Calculated properties

Q: What does r²SCAN+rVV10//rev-vdW-DF2 give for H2O* dissociation to OH* and H* on Rh(211) with 1.7 preadsorbed methylcyclopentadienyl groups per nm² (1.78 nm² cell) (remark: the same calculation in rev-vdW-DF2 missed its lab check on clean surfaces' barriers; the layer has a lower arrangement that the search missed; counts from the reactant's rearranged layer; any barrier to entering the layer is left out; the slab's lower magnetic state isn't used)?
A: The E_TS − E(gas-phase reactant) is -0.03 eV.

Q: What does RPBE//rev-vdW-DF2 give for CH3CH2OH* dissociation to CH2CH2OH* + H* on CH2CHCHCH2/Ru(0001) with 2.0 CH2CHCHCH2 species/nm² (1.02 nm² cell) (remark: any barrier to entering the layer is left out)?
A: The E_TS − E(gas-phase reactant) is 1.32 eV.

Task: estimate the r²SCAN+rVV10//rev-vdW-DF2 result for the reaction Ir(C2H4)2(Cp)* → Ir(cyclo[CCHCHCHCH])(C2H4)2* + H* on Ir(111) precovered with 1.9 (Cp) per nm² (1.61 nm² cell) (remark: the same calculation in rev-vdW-DF2 missed its lab check on clean surfaces' barriers; the layer has a lower arrangement that the search missed; the barrier may be too high, as the path starts above the reactants' lowest state; any barrier to entering the layer is left out).
Answer: E_TS − E(gas-phase reactant) -0.87 eV